harmonic transition-state theory on rev-vdW-DF2 run on surface reaction between RuCl2(CO)3* and AlH3* giving RuCl(CO)3* and AlH3Cl* on ruthenium (0001) (remark: this method missed its lab check on barriers; the saddle has no imaginary mode on a rigid slab; the saddle is mainly another motion than the bond's breaking) finished: log10 of the site-normalized forward rate constant in s⁻¹ at unit coverages, 200 °C = 8.8, log10 of the site-normalized forward rate constant in s⁻¹ at unit coverages, 300 °C = 9.4, log10 of the site-normalized forward rate constant in s⁻¹ at unit coverages, 400 °C = 9.8, log10 of the site-normalized backward rate constant in s⁻¹ at unit coverages, 300 °C = -0.1
harmonic transition-state theory on rev-vdW-DF2 run on reaction Mo(CH2CHCH2)Cp(CO)2* + H* → Mo(CH2CHCH2)(CO)2* + CpH* on Mo(110) precovered with 4.6 H per nm², slab cell with a surface area of 1.75 nm² (remark: this method missed its lab check on clean surfaces' barriers; a bond is so stretched that an adsorbate may be little more than its pieces; an adsorbed state may be short-lived; the barrier may be far too high, as the path may not begin at the reactant's lowest pose; the barrier may be too low, as DFT didn't follow the whole path; DFT didn't follow the whole path; may be too fast, as any rise to the separated fragments isn't counted) finished: log10 of the site-normalized forward rate constant in s⁻¹ at unit coverages, 200 °C = -18.5, log10 of the site-normalized forward rate constant in s⁻¹ at unit coverages, 300 °C = -12.9, log10 of the site-normalized forward rate constant in s⁻¹ at unit coverages, 400 °C = -9.0
harmonic transition-state theory on r2SCAN+rVV10//rev-vdW-DF2 run on CH2C(CH2)OH* → CH2C(CH)OH* + H* on Ni(111) (remark: the same calculation in rev-vdW-DF2 missed its lab check on barriers) finished: 200 °C forward rate constant, log10(k/s⁻¹) = 8.1, 300 °C forward rate constant, log10(k/s⁻¹) = 9.0, 400 °C forward rate constant, log10(k/s⁻¹) = 9.6, log10 of the site-normalized backward rate constant in s⁻¹ at unit coverages, 300 °C = 7.8
harmonic transition-state theory on optB88-vdW//rev-vdW-DF2 run on the reaction Si2H6* + F* → SiH3SiH2* + HF* on Si-terminated hexagonal MoSi2(10-11) (remark: the same calculation in rev-vdW-DF2 missed its lab check on barriers) finished: log10 of the site-normalized forward rate constant in s⁻¹ at unit coverages, 200 °C = -6.1, log10 of the site-normalized forward rate constant in s⁻¹ at unit coverages, 300 °C = -2.9, log10 of the site-normalized forward rate constant in s⁻¹ at unit coverages, 400 °C = -0.7
harmonic transition-state theory on RPBE//rev-vdW-DF2 run on elementary step CCHCH2CC* + * → CCH2CHC* + C* on Ir(111) finished: 200 °C forward rate constant, log10(k/s⁻¹) = 0.0, 300 °C forward rate constant, log10(k/s⁻¹) = 2.2, 400 °C forward rate constant, log10(k/s⁻¹) = 3.8, log10 of the site-normalized backward rate constant in s⁻¹ at unit coverages, 300 °C = 0.1
harmonic transition-state theory on rev-vdW-DF2 run on the reaction RhHF5* + H* → RhF5* + H2* on Rh(111) (remark: this method missed its lab check on barriers; only an estimate, as no saddle converged) finished: log10 of the site-normalized forward rate constant in s⁻¹ at unit coverages, 200 °C = 7.1, log10 of the site-normalized forward rate constant in s⁻¹ at unit coverages, 300 °C = 8.2, log10 of the site-normalized forward rate constant in s⁻¹ at unit coverages, 400 °C = 8.9, log10 of the site-normalized backward rate constant in s⁻¹ at unit coverages, 300 °C = 4.3
harmonic transition-state theory on rev-vdW-DF2 run on reaction Al(CH3CH(CH2)CH3)(Me-amd)* → Al(CH3CH(CH2)CH3)* + Me-amd* on Al-terminated θ-CuAl2(001), Me-amd: N,N'-dimethylacetamidinate (remark: this method missed its lab check on barriers; the saddle has no imaginary mode on a rigid slab; DFT didn't follow the whole path) finished: 200 °C forward rate constant, log10(k/s⁻¹) = 3.7, 300 °C forward rate constant, log10(k/s⁻¹) = 5.3, 400 °C forward rate constant, log10(k/s⁻¹) = 6.4, log10 of the site-normalized backward rate constant in s⁻¹ at unit coverages, 300 °C = 5.7
harmonic transition-state theory on r2SCAN+rVV10//rev-vdW-DF2 run on the reaction Si(CH3)(CHCH2)* → SiCH3* + CH2CH* on Cu(111) (remark: the same calculation in rev-vdW-DF2 missed its lab check on barriers; the saddle has no imaginary mode on a rigid slab) finished: 200 °C forward rate constant, log10(k/s⁻¹) = 6.8, 300 °C forward rate constant, log10(k/s⁻¹) = 7.8, 400 °C forward rate constant, log10(k/s⁻¹) = 8.5, log10 of the site-normalized backward rate constant in s⁻¹ at unit coverages, 300 °C = 11.8